Formula & Space group & Method & Elastic constant (C44) [GPa] & Elastic constant (C55) [GPa] & Elastic constant (C66) [GPa] & Elastic constant (C15) [GPa] & Elastic constant (C25) [GPa] & Elastic constant (C35) [GPa] \\
\hline
Sc$_6$CP$_2$S$_3$ & C2/m, #12 & r2SCAN & 101 & 70.4 & 67.9 & 8.7 & -6.8 & -4.0 \\